WMo2S3Se3 [P3m1], Ta substituting for Mo (next to 3 S and 3 Se), 1 in 8; PET-OMat-S+D3(BJ) (machine-learned potential); substitution energy: -0.51 eV